Task: estimate the DFT-LDA result for monoclinic Pt2GeSi in #11 (remark: doubtful: it includes the strain energy of another functional's geometry).
Answer: enthalpy of formation -0.6 eV atom⁻¹

Task: estimate the GGA-PBEsol result for tetragonal ZnMgF4 in #113.
Answer: enthalpy of formation -3.0 eV atom⁻¹

Q: What does GGA-PBEsol give for monoclinic CdSbS2Br in #12 (remark: doubtful: it includes the strain energy of another functional's geometry)?
A: The enthalpy of formation is -0.6 eV atom⁻¹.

Q: What does GGA-PBEsol give for rhombohedral PtCs2Cl3I3 in #160 (remark: doubtful: it includes the strain energy of another functional's geometry)?
A: The enthalpy of formation is -1.3 eV atom⁻¹.